formula & space group & case & theory & result \\
\hline
Ba₄PtTi₂O₁₀ (010) surface & Cmce, orthorhombic & top layer BaO, then Ti, from the bulk band edges & r2SCAN & electron affinity 0.9 eV \\
Heusler Cu2HfAl & Fm-3m & (111) surface, ending in Hf over Cu & r2SCAN & work function 3.3 eV \\